Q: What does r²SCAN give for LiHoO₂ [P2₁/c]?
A: The elastic constant (C11) is 157 GPa, the elastic constant (C12) is 85.6 GPa, the elastic constant (C13) is 89.1 GPa, the elastic constant (C22) is 216 GPa, the elastic constant (C23) is 103 GPa and the elastic constant (C33) is 203 GPa.

Task: estimate the r²SCAN result for KLu(CO₃)₂ [C2/c].
Answer: hole mass (at 8° from [101]) 2.3 m_e, hole mass (along b) 2.4 m_e and hole mass (at 4° from [10−1]) 30 m_e

Task: estimate the r²SCAN result for La2Ir5Cu5 [Pmmm].
Answer: interband ε2 (0.5 eV) 85, interband ε2 (0.75 eV) 55, interband ε2 (1 eV) 40, interband ε2 (1.25 eV) 43, interband ε2 (1.5 eV) 39 and interband ε2 (2 eV) 23

Task: estimate the r2SCAN+rVV10 result for RbLuMgS₃ [Cmcm].
Answer: field gradient Vzz (Rb) 2.65 ×10²¹ V/m², field gradient's asymmetry (Rb) 0.30, quadrupole coupling size (Rb) 8.54 MHz, highest NQR line (Rb) 4.34 MHz, field gradient Vzz (Lu) 11.7 ×10²¹ V/m² and field gradient's asymmetry (Lu) 0.53

Q: What does r2SCAN+rVV10 give for NaAg₂SnCl₈ [P2/m]?
A: The hole mass (along b) is 3.6 m_e.

Task: estimate the r²SCAN result for Pr2Mn3Sb4S12 [P-1].
Answer: elastic constant (C24) 2.0 GPa, elastic constant (C25) -5.2 GPa, elastic constant (C26) -5.3 GPa, elastic constant (C34) 2.4 GPa, elastic constant (C35) -5.1 GPa and elastic constant (C36) -2.9 GPa

Q: What does r2SCAN+rVV10 give for CuNpI₆ [C2/m]?
A: The net magnetic moment is 0.00 μB per atom.

Task: estimate the r2SCAN+U result for RbNaNpBr₆ [P-31c].
Answer: nearest neighbours (Np–Br) 2.78 Å, nearest neighbours (Na–Br) 2.96 Å and nearest neighbours (Rb–Br) 3.44 Å

Task: estimate the r²SCAN result for Ba5GaSi2 [I4/mcm].
Answer: electrons per atom (filled shells, Ba 5p) 6.0, band centre from the Fermi level (filled shells, Ba 5p) -14.19 eV, electrons per atom (filled shells, Ga 4s) 1.7, band centre from the Fermi level (filled shells, Ga 4s) -5.41 eV, electrons per atom (filled shells, Ga 4p) 3.2 and band centre from the Fermi level (filled shells, Ga 4p) -0.79 eV

Task: estimate the r2SCAN+U result for azurite Cu₃(CO₃)₂(OH)₂.
Answer: nearest neighbours (H–O) 0.97 Å, nearest neighbours (C–O) 1.28 Å and nearest neighbours (Cu–O) 1.93 Å

Q: What does r²SCAN give for Ce₃Pb₂Sn₅ [Cmmm]?
A: The resistivity times mean free path along worst axis is 29.8 ×10⁻¹⁶ Ω m² and the spin polarisation of current is -9 %.

Q: What does r²SCAN give for TiRhIrCu [Pmmm]?
A: The formation energy is -0.57 eV per atom.

Q: What does r2SCAN+rVV10 give for Ba₇TeSe₅ [Cmcm]?
A: The mean Bader basin volume (Ba) is 31.3 Å³, the mean Bader basin volume (Te) is 59.6 Å³ and the mean Bader basin volume (Se) is 43.1 Å³.

Q: What does r²SCAN give for Hf₂Au₃ [I4/mmm]?
A: The calculated band gap with spin-orbit coupling is 0.00 eV.

Task: estimate the r2SCAN+rVV10 result for Zr₄AsTe₅ [C2/m].
Answer: elastic constant (C44) 45.4 GPa, elastic constant (C55) 31.0 GPa, elastic constant (C66) 32.9 GPa, elastic constant (C15) 7.4 GPa, elastic constant (C25) -7.6 GPa and elastic constant (C35) -7.4 GPa

Q: What does r²SCAN give for Zn₂P₂S₇ [C2]?
A: The gap slope with pressure is -66.0 meV/GPa, the calculated gap slope with log volume is 1.91 eV, the calculated least direct gap slope with log volume is 2.37 eV and the hydrostatic bulk modulus is 28.9 GPa.